Computed values

With hybrid DFT (HSE06), we obtain for Si_S in cubic cadmium sulfide (F-43m) a r_min(Si–Cd), charge state q = -1 of 2.47 angstrom and an off-center displacement of Si (charge state -1) of 0.09 angstrom.